Computed values

OFR2 run on BaTaO3 (space group Pm-3m), on the lattice of BaPuO3 finished: density of states within about 0.2 eV of the Fermi energy = 0.316 states/eV per atom
PET-OMat-S (machine-learned potential) run on MoTaS₂Te₂ (space group P-6m2) (remark: doubtful: it includes the strain energy of another functional's geometry) finished: formation enthalpy = -0.65 eV per atom